## Fe7 Ni2 (P-3m1, No. 164), (0001) in-plane biaxial strain of +1.2%
BEEF-vdW results
magnetization M: 2.17 μB per atom

## Ca1 Co1 Sb2 (P4/nmm, No. 129), under an applied pressure of 8 GPa
HSE results
magnetization M: 0.44 μB per atom

## F6 Ni1 Pt1 (P312, No. 149)
TPSS results
magnetization M: 0.25 μB per atom
measured: F6 Ni1 Pt1 (phase not stated): saturation moment per atom = 0.138 μB (4.2 K)

## Fe1 O4 Y2 (I4/mmm, No. 139), under an applied pressure of 4 GPa
BEEF-vdW results
magnetization M: 0.36 μB per atom

## Ge1 Mn1 Se4 (P2/m, No. 10), ferromagnetic
rev-vdW-DF2 results
magnetization M: 0.44 μB per atom

## MnGe (manganese monogermanide) (P2_13, No. 198), (111) in-plane biaxial strain of +1%
HSE results
magnetization M: 1.42 μB per atom
measured: unstrained MnGe (B20, P213): saturation moment per atom = 0.95 μB (in a saturating field, 5 K, approximate; field-induced technical saturation above about 13 T, helimagnet, magnetization curves)

## Co1 Se5 Ta1 (Cmcm, No. 63), at the lattice parameters of TaCoTe5
DFT-LDA results
magnetization M: 0.20 μB per atom

## CoOF (cobalt oxyfluoride) (P4_12_12, No. 92), up-down-up-down spin configuration
DFT-LDA results
magnetization M: 0.00 μB per atom